{"compound": "In3N2As(100) slab", "space_group": "Imm2, orthorhombic", "system": "5.6 Å film", "method": "PET-OMAD-S (machine-learned potential)", "surface energy σ [J/m^2]": 0.90}
{"compound": "VTi3CN(100) slab", "space_group": "Imm2, orthorhombic", "system": "6.1 Å film", "method": "DFT (PBE)", "surface energy σ [J/m^2]": 2.01}
{"compound": "intermetallic NiCuAl2(010) slab", "space_group": "Cm, monoclinic", "system": "5.8 Å film", "method": "r2SCAN meta-GGA", "remark": "doubtful: it includes the strain energy of another functional's geometry", "surface energy σ [J/m^2]": 1.93}
{"compound": "AuNiPdSn", "space_group": "P3m1", "system": "(11-20) surface, 8.0 Å film", "method": "WC", "remark": "doubtful: it includes the strain energy of another functional's geometry", "surface energy σ [J/m^2]": 1.20}